First-principles data

Compound, Space group, System, Theory, Remark, Result
ordered Mg0.5Hg0.5S, "P3m1, No. 156", "antisite Hg on the Mg sublattice (Hg_Mg), in the growth regime where the defect forms most readily", r2SCAN with HSE06 band edges, -, defect formation energy at the valence band maximum (q = +4) -0.07 eV; defect formation energy at the valence band maximum (q = +3) 0.71 eV; defect formation energy at the valence band maximum (q = +2) 0.14 eV; defect formation energy at the valence band maximum (q = 0) 0.04 eV
Sr2RhTaO6, "I4/m, No. 87", "vacancy on the Rh sublattice (V_Rh), in the growth regime where the defect forms most readily", r2SCAN with HSE06 band edges, further charges may be stable, defect formation energy at the valence band maximum (q = -2) 4.74 eV; defect formation energy at the valence band maximum (q = -3) 5.29 eV
Na2Ba2UO2S4, "P-1, No. 2", "vacancy on the Na sublattice (V_Na), in the growth regime where the defect forms most readily", r2SCAN with HSE06 band edges, further charges may be stable, defect formation energy at the valence band maximum (q = 0) 1.35 eV; defect formation energy at the valence band maximum (q = -1) 1.98 eV
CdSbS2Cl, "Pnma, No. 62", "Te incorporated on the Sb sublattice (Te_Sb), in the growth regime where the defect forms most readily", r2SCAN with HSE06 band edges, -, defect formation energy at the valence band maximum (q = +1) -0.69 eV; defect formation energy at the valence band maximum (q = 0) 0.88 eV; defect formation energy at the valence band maximum (q = -1) 2.46 eV
ordered Mg0.5Hg0.5Se, "Cm, No. 8", "vacancy on the Hg sublattice (V_Hg), 2a site, fractional coordinates 0.75, 0, 0.24, growth limit where the defect forms most readily", r2SCAN+rVV10 with HSE06 band edges, -, defect formation energy at the valence band maximum (q = +4) 1.60 eV; defect formation energy at the valence band maximum (q = +3) 1.18 eV; defect formation energy at the valence band maximum (q = +2) 1.06 eV; defect formation energy at the valence band maximum (q = +1) 2.14 eV; defect formation energy at the valence band maximum (q = 0) 2.03 eV; defect formation energy at the valence band maximum (q = -1) 2.33 eV
TiSn2O4, P42/mbc, "N on O's site, site 8h at 0.1 0.62 0, in the growth that favours it most", r2SCAN with HSE06 band edges, further charges may be stable, defect formation energy at the valence band maximum (q = 0) 2.12 eV; defect formation energy at the valence band maximum (q = -1) 2.42 eV
Cu2HgSiTe2S2, "C2, No. 5", "P incorporated on the Si sublattice (P_Si), in the growth regime where the defect forms most readily", r2SCAN with HSE06 band edges, further charges may be stable, defect formation energy at the valence band maximum (q = +1) 1.05 eV; defect formation energy at the valence band maximum (q = 0) 2.02 eV; defect formation energy at the valence band maximum (q = -1) 2.95 eV
ordered AlSb0.75As0.25, "P-43m, No. 215", "Dy incorporated on the Al sublattice (Dy_Al), in the growth regime where the defect forms most readily", r2SCAN+rVV10 with HSE06 band edges, -, defect formation energy at the valence band maximum (q = +2) 3.08 eV; defect formation energy at the valence band maximum (q = +1) 2.44 eV; defect formation energy at the valence band maximum (q = 0) 2.15 eV; defect formation energy at the valence band maximum (q = -1) 4.09 eV